First-principles data

According to harmonic transition-state theory on optB88-vdW//rev-vdW-DF2, the reaction Rh(hfac)(CO)2* → Rh(hfac)(CO)* + CO* on Rh(211) precovered with 11.2 B per nm² (1.78 nm² cell, hfac: hexafluoroacetylacetonate) (remark: the same calculation in rev-vdW-DF2 missed its lab check on clean surfaces' barriers; may be too fast, as any rise to the separated fragments isn't counted) has a log10 of the rate constant of the forward reaction in s⁻¹ at 200 °C of 11.9, a log10 of the rate constant of the forward reaction in s⁻¹ at 300 °C of 12.1, a log10 of the rate constant of the forward reaction in s⁻¹ at 400 °C of 12.3 and a reactive sticking coefficient at 300 °C (log10) of 0.0.

At the HSE06 level, a Be dopant on an Al site (BeAl) in YAG (yttrium aluminium garnet) in Ia$\bar{3}$d, #230 (on the 24d site with 4 O neighbours at a mean 1.77 Å) (remark: a further charge may be stable; not checked against measurements) shows an upper limit of the stable charge-state range of 3 e and a minimum stable charge q$_{min}$ of -1 e.